Computed values

Calculations on K substituting for Sr (next to 4 Ag and 3 Ga) in Sr2AgGa (Amm2) (1 in 12) with hybrid DFT (HSE06) yield an electronic density of states near the Fermi level (within about 0.4 eV) of 0.625 states/eV per atom.